First-principles data

TASK gives the arsenic dangling bond (backed by two gallium atoms and one indium atom) with added hydrogen near the interface of In0.5Ga0.5As(110) with Al2O3 (distance into In0.5Ga0.5As from interface 1: 0.6 Å (upper (110) face of In0.5Ga0.5As, Al2O3 overlayer)) (remark: one site in one model; one charge is only metastable; a lower structure may be missing; the carrier is trapped on other atoms nearby; the same calculation in HSE06 missed its lab check) a (+1/0) charge transition level above the VBM of In0.5Ga0.5As of -0.22 eV.